An In atom (bonded to 6 O at 2.13 to 2.53 Å) in In-Ga-Zn oxide (amorphous, 4:1:1 metal atomic ratio) (pristine, quenched model 7) was studied in r2SCAN with semicore states (remark: such values missed their lab check, which had only other elements; a learned potential made the glass), where its ¹¹⁵In quadrupolar coupling constant C_Q equals 186 MHz.
An In atom (neighbours O at 2.06, 2.11, 2.14, 2.26 and 2.38 Å; nearest metal In at 3.37 Å; 3.55 Å from the defect) at an O vacancy (charge +2; the missing O was bonded to 4 In; nearest metals In at 2.3 Å, In at 2.5 Å, In at 2.7 Å, In at 2.8 Å and Zn at 3.1 Å) in amorphous indium-zinc oxide (1:1 In:Zn) was studied in HSE06 on r2SCAN geometries (remark: such values missed their lab check, which had only other elements; a learned potential made the glass; includes a lasting rearrangement of the glass), where its ¹¹⁵In quadrupolar coupling constant C_Q equals 350 MHz and its EFG asymmetry parameter η equals 0.74.
An In atom (bonded to 5 O and 1 H; to 6 O without the defect; 1.87 Å from the defect) at an O vacancy holding one H (charge +1; as H on metal; the missing O was bonded to 3 In; nearest metals In at 1.7 Å, In at 2.0 Å, In at 3.3 Å, Zn at 3.5 Å and In at 3.6 Å) in amorphous indium-zinc oxide (2:1 In:Zn) was studied in HSE06 on r2SCAN geometries (remark: such values missed their lab check, which had only other elements; a learned potential made the glass; includes a lasting rearrangement of the glass), where its ¹¹⁵In quadrupolar coupling constant C_Q equals -72 MHz.
An In atom (bonded to 5 O; 2.95 Å from the defect) at interstitial H (charge -1; as a hydroxyl; nearest metals Zn at 2.5 Å, In at 2.6 Å, In at 2.6 Å, Ga at 2.6 Å and In at 2.9 Å) in In-Ga-Zn oxide (amorphous, 3:1:1 metal atomic ratio) was studied in HSE06 on r2SCAN geometries (remark: such values missed their lab check, which had only other elements; a learned potential made the glass; metals trap two of the electrons, and in HSE06 such forms are almost never as stable as charge +1; includes a lasting rearrangement of the glass), where its ¹¹⁵In quadrupolar coupling constant C_Q equals 160 MHz.
Within LAK on r2SCAN geometries, an In atom (bonded to 5 O at 2.08 to 2.27 Å) in amorphous In-Ga oxide (In:Ga = 2:1) (defect-free, quenched sample 7) (remark: such values missed their lab check, which had only other elements; a learned potential made the glass) is found to have a ¹¹⁵In quadrupolar coupling constant C_Q of -143 MHz.
An In atom (neighbours O at 2.00, 2.04, 2.10 and 2.14 Å; nearest metal Ga at 3.25 Å; 2.12 Å from the defect) at an O vacancy (charge +2; the missing O was bonded to 3 In and 1 Ga; nearest metals In at 2.1 Å, In at 2.2 Å, In at 2.6 Å, Ga at 2.6 Å and In at 3.6 Å) in amorphous indium-gallium oxide (3:1 In:Ga) was studied in DFT (r2SCAN) (remark: such values missed their lab check, which had only other elements; a learned potential made the glass), where its ¹¹⁵In quadrupolar coupling constant C_Q equals -311 MHz and its EFG asymmetry parameter η equals 0.49.
Within r2SCAN with semicore states, an In atom (bonded to 6 O at 2.09 to 2.25 Å) in amorphous In2O3 (pristine, quenched model 7) (remark: such values missed their lab check, which had only other elements; a learned potential made the glass) is found to have a ¹¹⁵In quadrupolar coupling constant C_Q of -117 MHz.
An In atom (bonded to 5 O; 3.38 Å from the defect) at an O vacancy with one H 2.7 Å away (charge -1; as H on metal; the missing O was bonded to 4 Zn; the metals nearest to the vacant site are Zn at 1.6 Å, Zn at 1.7 Å, Zn at 1.7 Å, Zn at 2.8 Å and Zn at 3.1 Å) in amorphous In-Zn oxide (In:Zn = 1:5) was studied in DFT (r2SCAN) (remark: such values missed their lab check, which had only other elements; a learned potential made the glass; metals trap two of the electrons, and in HSE06 such forms are almost never as stable as charge +1), where its ¹¹⁵In quadrupolar coupling constant C_Q equals 368 MHz and its EFG asymmetry parameter η equals 0.83.
An In atom (bonded to 6 O at 2.05 to 2.38 Å) in In-Ga-Zn oxide (amorphous, 1:2:1 metal atomic ratio) (pristine, quenched model 8) was studied in LAK on r2SCAN geometries (remark: such values missed their lab check, which had only other elements; a learned potential made the glass; the sign means little, as η is near 1), where its ¹¹⁵In quadrupolar coupling constant C_Q equals 195 MHz.
Within r2SCAN with semicore states, an In atom (bonded to 6 O at 2.14 to 2.27 Å) in amorphous In-Ga-Zn oxide (In:Ga:Zn = 2:1:3) (defect-free, quenched sample 4) (remark: such values missed their lab check, which had only other elements; a learned potential made the glass) is found to have a ¹¹⁵In quadrupolar coupling constant C_Q of -112 MHz.
Within DFT (r2SCAN), an In atom (bonded to 6 O; to 5 O without the defect; 2.75 Å from the defect) at interstitial H (charge -1; as a hydroxyl; nearest metals Ga at 2.4 Å, Ga at 2.7 Å, Ga at 2.7 Å, In at 2.7 Å and In at 2.8 Å) in amorphous In-Ga-Zn oxide (In:Ga:Zn = 1:3:2) (remark: such values missed their lab check, which had only other elements; a learned potential made the glass; metals trap two of the electrons, and in HSE06 such forms are almost never as stable as charge +1) is found to have a ¹¹⁵In quadrupolar coupling constant C_Q of 232 MHz and an EFG asymmetry parameter η of 0.25.
An In atom (bonded to 6 O at 2.12 to 2.27 Å) in amorphous In-Ga-Zn oxide (In:Ga:Zn = 1:4:1) (defect-free, quenched sample 7) was studied in LAK on r2SCAN geometries (remark: such values missed their lab check, which had only other elements; a learned potential made the glass), where its ¹¹⁵In quadrupolar coupling constant C_Q equals 114 MHz.